Simulation summary

* BiSbTe3 (Cm), sheet, 1 layer: PBE+D3(BJ) cleavage energy E_cl 0.46 J/m2